- Ti3SnC2 MAX phase in P63/mmc: DFT (r2SCAN) shear modulus 123 GPa, Young's modulus 297 GPa, Poisson ratio 0.21, density 5.97 g/cm³, hydrostatic bulk modulus 170 GPa, universal anisotropy index 0.02 [measured: Young's modulus 245 GPa (312 MAX phase, polycrystal, 298 K, nanoindentation), density 5.95 g/cm³ (theoretical density from lattice parameters)]
- Au4SrTe in F-43m: DFT (r2SCAN) shear modulus 22.7 GPa, Young's modulus 62.8 GPa, Poisson ratio 0.39, density 12.6 g/cm³, hydrostatic bulk modulus 92.6 GPa, universal anisotropy index 0.11
- Ca2ZnRhO6 in C2/m: DFT (r2SCAN) shear modulus 48.8 GPa, Young's modulus 132 GPa, Poisson ratio 0.35, density 4.98 g/cm³, hydrostatic bulk modulus 146 GPa, universal anisotropy index 0.63
- SrCo2SbN in Cmcm: DFT (r2SCAN) shear modulus 48.3 GPa, Young's modulus 116 GPa, Poisson ratio 0.20, density 6.72 g/cm³, hydrostatic bulk modulus 63.3 GPa, universal anisotropy index 0.25
- Au11Sr3 in Immm: DFT (r2SCAN) shear modulus 20.9 GPa, Young's modulus 57.9 GPa, Poisson ratio 0.39, density 12.9 g/cm³, hydrostatic bulk modulus 85.6 GPa, universal anisotropy index 0.30
- In2Zn3S6 in P3m1: r2SCAN+rVV10 shear modulus 25.5 GPa, Young's modulus 68.0 GPa, Poisson ratio 0.33, density 4.38 g/cm³, hydrostatic bulk modulus 67.7 GPa, universal anisotropy index 0.38 [measured: In2Zn3S6 (hexagonal): density 4.31 g/cm³ (calculated from lattice parameters)]
- discandium carbide in R-3m: DFT (r2SCAN) shear modulus 48.5 GPa, Young's modulus 122 GPa, Poisson ratio 0.26, density 3.18 g/cm³, hydrostatic bulk modulus 82.2 GPa, universal anisotropy index 1.7
- Ni9VSi2 in P4/mmm: DFT (r2SCAN) shear modulus 115 GPa, Young's modulus 297 GPa, Poisson ratio 0.29, density 8.33 g/cm³, hydrostatic bulk modulus 239 GPa, universal anisotropy index 0.46
- CsLaC2O6 in C2/c: DFT (r2SCAN) shear modulus 20.5 GPa, Young's modulus 54.2 GPa, Poisson ratio 0.32, density 4.11 g/cm³, hydrostatic bulk modulus 46.1 GPa, universal anisotropy index 3.6
- MoW5Ta6 in Immm: DFT (r2SCAN) shear modulus 73.4 GPa, Young's modulus 201 GPa, Poisson ratio 0.37, density 17.3 g/cm³, hydrostatic bulk modulus 254 GPa, universal anisotropy index 0.17
- AlInSe3 in Cmc2_1: r2SCAN+rVV10 shear modulus 15.4 GPa, Young's modulus 40.1 GPa, Poisson ratio 0.31, density 4.90 g/cm³, hydrostatic bulk modulus 29.4 GPa, universal anisotropy index 5.4
- Zn6AgCa12 in Im-3: DFT (r2SCAN) shear modulus 10.3 GPa, Young's modulus 27.1 GPa, Poisson ratio 0.32, density 2.83 g/cm³, hydrostatic bulk modulus 25.1 GPa, universal anisotropy index 0.03